PBEsol ΔSCF on r2SCAN+rVV10 geometries run on bare α-Al2O3 (1-102) substrate, C atom (in C5H7O2; bonded to O and 2 C; one of 2 alike) of reacted acetylacetone (enol) (split into C5H7O2 (on Al) and H (on O)), coverage 0.82 per nm² (remark: other products may be lower; less sure, as electrons probably drifted into a level that the hole pulls down) finished: C 1s binding energy (referenced to the vacuum level of the adsorbate-free surface, calibrated to one measured line) = 292.24 eV
r2SCAN ΔSCF on r2SCAN+rVV10 geometries run on fluorine-terminated (101) surface of α-cristobalite SiO2 with 4.9 F atoms/nm², C atom (bonded to 2 H, N and C; C-N 1.46 Å, C-C 1.53 Å; one of 3 alike) of intact adsorbed Hf(NEtMe)4, coverage 0.61 per nm² (remark: its lab check passed, but had no case like this) finished: C 1s binding energy (referenced to the vacuum level of the adsorbate-free surface, calibrated to one measured line) = 291.33 eV
HSE06 ΔSCF on r2SCAN+rVV10 geometries run on hydroxylated monoclinic HfO2(-111), with 2.3 terminal OH and 2.3 bridging OH per nm², C atom (in C12H30N4W; bonded to 3 H and C; 4.7 Å above the adsorbate-free surface's top heavy atom; one of 3 alike) of reacted W(NtBu)2(NMe2)2 (turned into C12H31N4OW (with OH from the slab, on Hf and O)), coverage 0.57 per nm² (remark: its lab check passed, but had no case like this; other products may be lower) finished: C 1s binding energy (referenced to the vacuum level of the adsorbate-free surface, calibrated to one measured line) = 290.12 eV